{"formula": "gaseous Rh(allyl)3", "xc": "ωB97M-V//PBE0-D3(BJ)", "ground-state spin multiplicity": 1}